DFT results

r²SCAN predicts that AgMnF₃ [#146] has a V/N of 13.6 Å^3/atom.